Calculated properties

* cubic zinc sulfide, +1.5% [110]/[001] shear strain: DFT (PBEsol) mean distance to the nearest neighbour 2.316 Å, shortest distance from Zn to its first shell of neighbours 2.316 Å, longest distance from Zn to its first shell of neighbours 2.325 Å
* CuZr in Pm-3m, +1% uniaxial strain along [110], other dimensions held: r2SCAN meta-GGA mean distance to the nearest neighbour 2.819 Å, shortest distance from Zr to its first shell of neighbours 2.819 Å, longest distance from Zr to its first shell of neighbours 2.838 Å
* monoclinic ordered Ga0.5Al0.5Sb in Cm, +6.75% [100]/[010] shear strain: DFT (PBE) mean distance to the nearest neighbour 2.676 Å, shortest distance from Al to its first shell of neighbours 2.676 Å, longest distance from Al to its first shell of neighbours 2.707 Å
* monoclinic protactinium oxytribromide in C2/m, +3.6% [100]/[010] shear strain: r2SCAN+D3(BJ) mean distance to the nearest neighbour 2.525 Å, shortest distance from Pa to its first shell of neighbours 2.181 Å, longest distance from Pa to its first shell of neighbours 2.325 Å
* NiFe in P-6m2, +1.5% shear strain between [1-100] and [0001]: DFT (PBEsol) mean distance to the nearest neighbour 2.471 Å, shortest distance from Fe to its first shell of neighbours 2.471 Å, longest distance from Fe to its first shell of neighbours 2.506 Å
* SnPbZrHfO6 in Imm2, on the lattice of SnPbZrTiO6: DFT (PBEsol) mean distance to the nearest neighbour 2.082 Å, mean distance from the Hf site to its 5 nearest neighbours 2.008 Å
* tetragonal hafnium germanate in P-4m2: DFT (PBEsol) (remark: doubtful) mean distance to the nearest neighbour 1.937 Å, mean distance from the Ge site to its 4 nearest neighbours 1.910 Å
* trigonal ordered In0.5Sc0.5N in P3m1, lattice fixed to that of YScN2: DFT (PBEsol) mean distance to the nearest neighbour 2.317 Å, mean distance from the In site to its 6 nearest neighbours 2.369 Å
* rhombohedral gallium phosphide in R-3m, +3.6% (0001) biaxial strain, out-of-plane dimension fixed: DFT (PBEsol) mean distance to the nearest neighbour 2.328 Å, shortest distance from P to its first shell of neighbours 2.221 Å, longest distance from P to its first shell of neighbours 2.435 Å
* orthorhombic NiRuGe2 in Pmc21, +2.4% (001) biaxial strain, out-of-plane dimension fixed: r2SCAN meta-GGA mean distance to the nearest neighbour 2.416 Å, shortest distance from Ni to its first shell of neighbours 2.393 Å, longest distance from Ni to its first shell of neighbours 2.542 Å
* tetragonal AlSc2InN4 in P-4m2, +1.5% (001) biaxial strain, out-of-plane dimension fixed: DFT (PBEsol) mean distance to the nearest neighbour 2.060 Å, shortest distance from In to its first shell of neighbours 2.174 Å, longest distance from In to its first shell of neighbours 2.174 Å
* tetragonal SnHfTe4 in I-4, +2.4% (001) biaxial strain, out-of-plane dimension fixed: DFT (PBE) mean distance to the nearest neighbour 2.763 Å, shortest distance from Te to its first shell of neighbours 2.753 Å, longest distance from Te to its first shell of neighbours 2.811 Å
* monoclinic GeWO5 in Pm, lattice fixed to that of SnWO5: DFT (PBE) mean distance to the nearest neighbour 1.848 Å, mean distance from the Ge site to its 5 nearest neighbours 2.031 Å
* orthorhombic Sr2OBr2 in Cmmm, lattice fixed to that of Ba2OBr2: DFT (PBE) mean distance to the nearest neighbour 2.913 Å, mean distance from the Sr site to its 2 nearest neighbours 2.525 Å
* half-Heusler MgLiP in F-43m, +1% [110] uniaxial strain, lateral dimensions fixed: DFT (PBEsol) mean distance to the nearest neighbour 2.585 Å, shortest distance from P to its first shell of neighbours 2.584 Å, longest distance from P to its first shell of neighbours 2.602 Å
* monoclinic Li4H3O3I in P21/m, lattice fixed to that of Li4H3O3Br: DFT (PBE) mean distance to the nearest neighbour 1.466 Å, mean distance from the I site to its 7 nearest neighbours 2.723 Å
* CsBr in Pm-3m, on the lattice of TlBr: DFT (PBEsol) mean distance to the nearest neighbour 3.384 Å, mean distance from the Cs site to its 8 nearest neighbours 3.384 Å
* tungsten disulfide, sheet, +1% in-plane biaxial strain: DFT (PBE) mean distance to the nearest neighbour 2.427 Å, height between the outermost atoms 3.121 Å, shortest distance from S to its first shell of neighbours 2.427 Å, longest distance from S to its first shell of neighbours 2.427 Å
* monoclinic YLaLi6Sb4 in P2/m, lattice fixed to that of Li6LaYBi4: DFT (PBE) mean distance to the nearest neighbour 2.900 Å, mean distance from the Sb site to its 10 nearest neighbours 3.114 Å
* hexagonal ZnCo in P-6m2, +2.25% (0001) biaxial strain, out-of-plane dimension fixed: DFT (PBEsol) mean distance to the nearest neighbour 2.546 Å, shortest distance from Co to its first shell of neighbours 2.546 Å, longest distance from Co to its first shell of neighbours 2.615 Å
* trigonal MnCo2Fe3 in P-3m1, +1.5% (0001) biaxial strain, out-of-plane dimension fixed: DFT (PBEsol) mean distance to the nearest neighbour 2.418 Å, shortest distance from Co to its first shell of neighbours 2.416 Å, longest distance from Co to its first shell of neighbours 2.454 Å
* α-AuO2F6, -3% [100] uniaxial strain, lateral dimensions fixed: r2SCAN+D3(BJ) mean distance to the nearest neighbour 1.750 Å, shortest distance from Au to its first shell of neighbours 1.914 Å, longest distance from Au to its first shell of neighbours 1.921 Å
* rhombohedral ordered Sn0.125Ge0.875 in R3m, +3% (0001) biaxial strain, out-of-plane dimension fixed: DFT (PBEsol) mean distance to the nearest neighbour 2.508 Å, shortest distance from Sn to its first shell of neighbours 2.617 Å, longest distance from Sn to its first shell of neighbours 2.672 Å
* As2Sb2S3Te2Se, sheet: DFT (PBEsol) mean distance to the nearest neighbour 2.527 Å, height between the outermost atoms 6.672 Å, lattice constant a 3.828 Å, lattice constant b 14.18 Å, mean distance from the As site to its 5 nearest neighbours 2.622 Å
* orthorhombic Ti2ZrPb3O9 in Pmm2, +2% (100) biaxial strain, out-of-plane dimension fixed: r2SCAN meta-GGA mean distance to the nearest neighbour 2.029 Å, shortest distance from Pb to its first shell of neighbours 2.483 Å, longest distance from Pb to its first shell of neighbours 2.951 Å
* GaS, sheet, on the lattice of GaSe: DFT (PBE) mean distance to the nearest neighbour 2.418 Å, height between the outermost atoms 4.475 Å, mean distance from the S site to its 3 nearest neighbours 2.418 Å
* monoclinic Al4Ga4P3As5 in Pm, +1.6% [010] uniaxial strain, lateral dimensions fixed: DFT (PBEsol) mean distance to the nearest neighbour 2.408 Å, shortest distance from P to its first shell of neighbours 2.372 Å, longest distance from P to its first shell of neighbours 2.409 Å
* SnSiC2 in P3m1, -2.25% biaxial strain in the (0001) plane, other dimensions held: DFT (PBEsol) mean distance to the nearest neighbour 1.929 Å, shortest distance from Sn to its first shell of neighbours 2.069 Å, longest distance from Sn to its first shell of neighbours 2.177 Å
* monoclinic Nb6C5 in C2/m, +2.4% (001) biaxial strain, out-of-plane dimension fixed: DFT (PBEsol) mean distance to the nearest neighbour 2.143 Å, shortest distance from C to its first shell of neighbours 2.103 Å, longest distance from C to its first shell of neighbours 2.299 Å
* hexagonal ordered Hf0.5Zr0.5N in P-6m2, +1.6% [1-100] uniaxial strain, lateral dimensions fixed: DFT (PBEsol) mean distance to the nearest neighbour 2.261 Å, shortest distance from N to its first shell of neighbours 2.254 Å, longest distance from N to its first shell of neighbours 2.302 Å
* cubic zirconium nitride, +2.4% (001) biaxial strain, out-of-plane dimension fixed: r2SCAN meta-GGA mean distance to the nearest neighbour 2.294 Å, shortest distance from N to its first shell of neighbours 2.294 Å, longest distance from N to its first shell of neighbours 2.349 Å
* tetragonal Ga3Ag3TaY in P-4m2, +1.5% (110) biaxial strain, out-of-plane dimension fixed: r2SCAN meta-GGA mean distance to the nearest neighbour 2.863 Å, shortest distance from Y to its first shell of neighbours 3.041 Å, longest distance from Y to its first shell of neighbours 3.145 Å